Simulation summary

Task: estimate the r²SCAN result for La2Cu3AuGe4 (lanthanum copper gold germanide) (P-4m2, no. 115) (remark: metallic, and in good metals electrons carry most of the heat).
Answer: bulk over shear modulus 2.16, longitudinal sound speed 4.42 km/s, transverse sound speed 2.36 km/s, mean sound speed 2.64 km/s, Debye temperature 296 K and minimum lattice thermal conductivity 0.72 W/(m K)

Task: estimate the r²SCAN result for Ga7AlO12 (gallium aluminum oxide) (P-1, no. 2).
Answer: bulk modulus 185 GPa